First-principles data

* splitting of Rh(CH2CHCH)(CO)2* into co-products Rh(CO)2* and CH2CHCH* on the (111) face of rhodium: optB88-vdW//rev-vdW-DF2 (remark: this method puts whole depositions too far uphill) ΔE of reaction with adsorbates at infinite separation 0.12 eV
* SnO2 (tetragonal, P42/mnm) with 4.17% Mo occupancy of the Sn site (1.1×10²¹ cm⁻³), periodically repeated neutral dopants, lattice constants fixed at the undoped r2SCAN values, no SOC: LAK on r²SCAN geometries (remark: not checked against measurements) magnetic moment per dopant atom 2 μ_B, magnetic moment of the molybdenum atom 1.70 μ_B, spin moment on the atoms adjacent to Mo 0.03 μ_B
* gaseous SbCl2(SMe), name: dichloro(methanethiolato)antimony: binary-encounter-Bethe (BEB) theory on Hartree-Fock orbitals with an ωB97M-V threshold (remark: not checked against measurements) Maxwellian EII rate coefficient at kT_e = 2 eV 5.7e-16 m³/s, Maxwellian EII rate coefficient at kT_e = 3 eV 4.4e-15 m³/s, Maxwellian EII rate coefficient at kT_e = 5 eV 2.7e-14 m³/s, Maxwellian EII rate coefficient at kT_e = 10 eV 1.3e-13 m³/s
* gaseous ZrMe2⁻, doublet, anion of: dimethylzirconium: ωB97X-D3(BJ) zirconium–carbon distance (centre to ligand) 2.242 Å, C–Zr–C angle 133 deg
* amorphous Ta2O5 film surface with an areal OH density of 4.7/nm², reaction O-H* + Ru(tmm)(CO)3 → O-Ru(CO)3(tmm·H)* (Ru(tmm)(CO)3 = tricarbonyl(trimethylenemethane)ruthenium) at a full inhibitor layer of acetylacetone (enol) (bound by Hacac + OH* → C5H7O2* + H2O; 3.1 per nm²), less one molecule per cell,, lateral cell area 1.27 nm², under 10 Pa of gas: transition-state theory on r²SCAN+rVV10 (remark: not checked against measurements; one patch of a glass that a learned potential made; the slab has a lower form; with estimated vibrations) Arrhenius activation energy at 250 °C, relative to the adsorbed state 1.09 eV, log10 of the prefactor of the reaction from the adsorbed state in s⁻¹ at 250 °C 12.1, log10[k(250 °C)/s⁻¹] for the adsorbed precursor state reacting 1.6, log10 of the back-reaction rate constant in s⁻¹ at 250 °C 4.7, log10 of the site-normalized forward reaction rate in s⁻¹ at 250 °C, treating the reaction as irreversible -4.5
* lone Ni adatom at a step of Mo(110) whose edge runs along a close-packed row: transition-state theory on RPBE with r²SCAN+rVV10's prefactor (remark: the same calculation in r2SCAN+rVV10 missed its lab check on barriers; the saddle is unconfirmed) interlayer mass-transport rate per path, hopping mechanism, downward, at 25 °C 3.2 s⁻¹, interlayer mass-transport rate per path, hopping mechanism, downward, at 100 °C 730 s⁻¹, interlayer mass-transport rate per path, hopping mechanism, downward, at 250 °C 360000 s⁻¹, interlayer mass-transport rate per path, hopping mechanism, downward, at 400 °C 1.1e+07 s⁻¹
* rock salt GaN with Mg on 6.25% of the cation sites and compensating vacancies on 2.08% of the N sites, stress-free, one quasi-random Ga45Mg3N47 cell: r²SCAN+rVV10 effective coordination number (ECN) of Ga 5.8, d_mean(Ga), bond length 2.098 Å, effective coordination number (ECN) of Mg 5.9, d_mean(Mg), bond length 2.188 Å, effective coordination number (ECN) of N 5.9, d_mean(N), bond length 2.103 Å
* single gas-phase pair of neutral Y and Lu atoms, vs. Ecm, classical scattering on the repulsive part of V(r), lowest state found: scalar-relativistic PBE0 (remark: not checked against measurements) transport cross section at 100 eV 4.98 Å², transport cross section at 300 eV 3.19 Å², transport cross section at 1000 eV 1.81 Å², transport cross section at 3000 eV 1.01 Å²
* α-cristobalite SiO2(101) with 4.9 single silanols per nm², then modified (added HCl: 0.6 per nm²), recoil ejection of Cl from the surface, Cl atom 1.59 Å below the topmost atom, with 1 Cl-Si bond to the surface, 6.793 eV recoil along the outward surface normal, 1.63 nm² cell, 0 K, single trajectory: r²SCAN molecular dynamics net potential-energy increase ΔEp after 8.79 fs 1.16 eV, net potential-energy increase ΔEp after 19.29 fs 2.69 eV, net potential-energy increase ΔEp after 31.29 fs 3.73 eV, net potential-energy increase ΔEp after 44.79 fs 4.26 eV, net potential-energy increase ΔEp after 61.29 fs 4.69 eV, net potential-energy increase ΔEp after 80.79 fs 5.30 eV
* Al2Y (Fd-3m), antisite Al on the Y sublattice (Al_Y): PBEsol + dilute-defect thermodynamics with r²SCAN vibrations (remark: not checked against measurements) lg cd at thermal equilibrium, 400 °C, stoichiometric material, cd per lattice site -11.1, log10 ceq (per lattice site) at 400 °C, Al-rich by 0.2 at.% -2.7, log10 ceq (per lattice site) at 400 °C, Y-rich by 0.2 at.% -19.6
* monoclinic gallium oxide, vacant Ga site (Va_Ga), charge -1, spin 1, on the Ga site with 4 O at a mean 1.84 Å, about C2h symmetry, nucleus: Ga with 6 O at 1.92 to 2.09 Å, 1.97 Å from the atom with the most spin, mean of 4 alike: r²SCAN on HSE06 geometries ⁶⁹Ga quadrupolar coupling constant CQ 11.5 MHz, Voronoi atomic spin population ρ -0.007 electrons
* pristine TiN(100), reaction MoCl5 → MoCl4* + Cl* at a full inhibitor layer of bis(dimethylamino)dimethylsilane (bound by SiMe2(NMe2)2 → SiC4H12N* + C2H6N*; 1.1 per nm²), lateral cell area 1.78 nm², under 10 Pa of gas: transition-state theory on r²SCAN+rVV10 (remark: not checked against measurements; from a constrained structure, not a true saddle; other bonds change too; the product can fall back, so it assumes a further step that takes 1 s; with estimated vibrations) log10(net TOF / s⁻¹) at 250 °C, without competing reactions 0.0, log10(net TOF / s⁻¹) at 400 °C, without competing reactions 0.1, log10(net TOF / s⁻¹) at 550 °C, without competing reactions 0.2